DFT results

P4/mbm Mo3B2(201) on Fm-3m GeTe(110) by r2SCAN+rVV10 (remark: this method failed a lab check: work of separation) => work of separation 2.29 J m⁻²
F-43m CdSe(110) on Imma Zn2SnO4(010) [spinel (110)] by r2SCAN+rVV10 => work of separation 1.24 J m⁻², shortest distance across the interface 2.25 Å, dipole-induced potential shift at the interface 0.252 eV
Ta<sub>4</sub>AlC<sub>3</sub>(0001)/CaGeN<sub>2</sub>(101) junction by r2SCAN+rVV10 (remark: this method failed a lab check: work of separation) => work of separation 2.50 J m⁻²
Pm-3m MgAu(110) on Fm-3m TaN(100), fit 2 by r2SCAN+rVV10 => work of separation 1.66 J m⁻², shortest distance across the interface 2.49 Å, ΔΦ (MgAu relative to TaN) 1.12 eV
La<sub>3</sub>TaO<sub>7</sub>(100)/titanium dioxide (112) (I4<sub>1</sub>/amd) junction by r2SCAN+rVV10 => work of separation 0.459 J m⁻², shortest distance across the interface 2.67 Å, dipole-induced potential shift at the interface -1.99 eV
silver(111)/YPt<sub>3</sub>(111) junction by r2SCAN+rVV10 => work of separation 2.86 J m⁻², shortest distance across the interface 2.85 Å, ΔΦ (Ag relative to YPt<sub>3</sub>) 0.0670 eV
I-42m Cu2CdSnS4(001) on Cmcm AgCuS(010) by r2SCAN+rVV10 => work of separation 0.501 J m⁻², shortest distance across the interface 2.28 Å, dipole-induced potential shift at the interface -0.306 eV
bismuth disulfide (10-1)/yttrium oxyfluoride (01-12) junction by r2SCAN+rVV10 => work of separation 0.498 J m⁻², shortest distance across the interface 2.22 Å, dipole-induced potential shift at the interface 1.00 eV
Yb<sub>3</sub>Si<sub>5</sub>(10-10)/lanthanum oxytelluride (101) junction by r2SCAN+rVV10 (remark: this method failed a lab check: work of separation) => work of separation 1.34 J m⁻²
film of palladium(001) on zirconia(−111) (baddeleyite structure) by r2SCAN+rVV10 (remark: this method failed a lab check: a work of adhesion's change between two substrates) => work of separation 1.34 J m⁻², work of adhesion (capped at twice the metal surface energy) 1.34 J m⁻², Young contact angle θ<sub>Y</sub> 111 degrees
F-43m AlSb(110) on P-4m2 InGaSb2(112) [zincblende (110)] by r2SCAN+rVV10 => work of separation 1.35 J m⁻², shortest distance across the interface 2.66 Å, dipole-induced potential shift at the interface 0.0719 eV
AlTi<sub>4</sub>N<sub>3</sub>(0001)/titanium nitride (100) junction by r2SCAN+rVV10 => work of separation 3.06 J m⁻², shortest distance across the interface 2.13 Å, ΔΦ (AlTi<sub>4</sub>N<sub>3</sub> relative to TiN) 2.07 eV
film of nickel(111) on zirconium silicate (101) (zircon structure) by r2SCAN+rVV10 (remark: this method failed a lab check: a work of adhesion's change between two substrates) => work of separation 1.46 J m⁻², work of adhesion (capped at twice the metal surface energy) 1.46 J m⁻², Young contact angle θ<sub>Y</sub> 114 degrees
Fm-3m Na2Te(110) on P4mm BaTiO3(110) by r2SCAN+rVV10 => work of separation 0.937 J m⁻², shortest distance across the interface 2.18 Å, dipole-induced potential shift at the interface 0.0560 eV
nickel oxide (100)/germanium(100) junction by r2SCAN+rVV10 => work of separation 1.11 J m⁻², shortest distance across the interface 2.40 Å, dipole-induced potential shift at the interface -0.176 eV
YAg(111)/Bi<sub>2</sub>GeTe<sub>4</sub>(0001) junction by r2SCAN+rVV10 (remark: this method failed a lab check: work of separation) => work of separation 2.40 J m⁻²